DFT results

formula; symmetry; case; theory; result
C₄Nb₄Ta; C2/m; (201) surface plane; r2SCAN+rVV10; surface energy 2.49 J/m²
O₆SrW₂; Pnma; -; r2SCANh; calculated band gap 0.00 eV
N₈Sc₅Zr₃; R3̄m; -; r²SCAN; phonon-limited resistivity at 300 K along the best direction 11.73 μΩ cm
S₃SbTe; P2₁/m; -; r2SCAN+rVV10; "density 4.56 g/cm³; energy above competing phases 106 meV/atom; cohesive energy 2.96 eV/atom; states at Fermi level 0.33 per eV per atom"